Task: estimate the r2SCAN+rVV10 result for a surface Co atom (bonded to 7 Si, and to Br of the adsorbate; 0.5 Å below the adsorbate-free surface's top heavy atom; one of 2 alike) beside reacted Br2 (split into 2 × Br (on Co and Si)) on clean Si-Co-Si trilayer-terminated CoSi2(111) (adsorbate coverage of 0.91 per nm²) (remark: other products may be lower).
Answer: smallest bonded Co–Si distance 2.29 Å, largest bonded Co–Si distance 2.37 Å and Co(surface)-Br(adsorbate) bond distance 2.52 Å